DFT results

MgV2O6 (001) (C2/c), 8.1 Å film by PBEsol -> theoretical smallest direct gap 2.751 eV
ScSbTe3 (010) (Pnma), 6.3 Å film by HSE06 -> theoretical smallest direct gap 0.912 eV
Li2SrAsH (100) (Cmcm), 8.4 Å film by SG4 -> theoretical smallest direct gap 1.541 eV
Sb2SSeI2 (Pm), ultrathin sheet, 3 layers by rVV10 -> theoretical smallest direct gap 1.161 eV
YWN3 (Pmc21) by r2SCAN -> theoretical smallest direct gap 2.298 eV
LaVO4 (100) (P4/nbm), 5.7 Å film by HISS -> theoretical smallest direct gap 5.666 eV
Zr2Sn3S3Se7 (Cm) by HSE06+D3(BJ) -> theoretical smallest direct gap 1.192 eV
MgHg2Se3 (Imm2), (100) surface, 8.6 Å film by r2SCAN -> theoretical smallest direct gap 1.476 eV
ZrSnS3Se (Pmn21), ultrathin sheet, 1 layer by rMS-RPBEl -> theoretical smallest direct gap 1.109 eV
In5NP4 (R3m), (11-20) surface, 6.1 Å film by PBEsol -> theoretical smallest direct gap 0.683 eV
Li3Ba2NbN4 (C2/c) by HISS+SOC -> theoretical smallest direct gap 4.018 eV
Hf3S4SeTe (Cm), ultrathin sheet, 1 layer by vdW-DF3-opt2 (remark: doubtful: the gap is so narrow that the bands may be crossed or inverted) -> theoretical smallest direct gap 0.247 eV